Calculated properties

1. Y$_{2}$AgAu$_{3}$In$_{2}$ (space group P$\bar{4}$m2): r2SCAN density of states within about 0.4 eV of the Fermi energy 0.371 states/eV per atom, maximum zone-centre phonon frequency ω$_{max}$ of the modelled cell 167.6 cm-1, ΔH$_{mix}$ relative to YAg$_{2}$In (Fm$\bar{3}$m) and YAu$_{2}$In (Fm$\bar{3}$m) -6.703 meV atom⁻¹